First-principles data

Formula  Space group  Functional  Remark  Result
Nb1 S4 Ti1  #12  rev-vdW-DF2  -  V/N 18.9 Å³/atom
Fe1 O8 Pt2 Sb1  #65  r²SCAN+U  -  magnetic moment per atom 0.00 μ_B/atom
O8 Sr1 Th1 V2  #14  r²SCAN+U  -  enthalpy of formation -3.15 eV per atom
Cr1 O6 V2 Zr1  #73  r²SCAN, quasi-harmonic to first order  -  average linear CTE at 300 K (r2SCAN) 6.2 ppm/°C; mean linear CTE (300–1000 K, r2SCAN) 7.7 ppm/°C; average Grüneisen parameter at 300 K (r2SCAN) 1.16; constant-volume thermal pressure coefficient at 300 K from the r2SCAN functional 3.43 MPa/K
Cl2 P4 Se1 Si1  #14  hybrid DFT (HSE06)  -  calculated band gap Eg 1.50 eV
Li2Ca6Sc4O11  R-3m  DFT-PBEsol  -  K0 102 GPa
SC16 GaAs  -  TASK  -  TASK-calculated energy separation between the lowest direct gap and the fundamental gap 0.00 eV
Ba1 Be1 Si1  #194  DFT (r2SCAN)  -  γ_min for Γ-point modes with ω > 50 cm⁻¹ 0.41; mode Grüneisen parameter of the highest-frequency zone-center phonon 0.41; dω/dP of the highest-frequency Γ-point mode 3.04 cm⁻¹ per GPa; maximum phonon frequency ω_max at the Gamma point (no NAC) 366 1/cm; pressure coefficient of the highest-frequency Raman mode 15.24 cm⁻¹ per GPa; bulk modulus under hydrostatic pressure 50 GPa
Ge3 Ta5  #140  DFT (r2SCAN)  -  root-mean-square band velocity at EF 5.15 10⁵ m/s; a-axis plasma energy ħω_p 4.03 eV; plasma frequency ωp along b 4.03 eV; intraband plasma frequency for c-axis polarisation 3.75 eV
S2 Te1  #164  vdW-DF-cx  with spin-orbit coupling  energy above the lowest-energy combination of other phases 33 meV/atom
Mg1 O4 Si1 V1  #91  r²SCAN+U  -  calculated band gap Eg 3.12 eV
KAuH3  P4/mbm  r²SCAN+rVV10  -  V/N 13.9 Å³/atom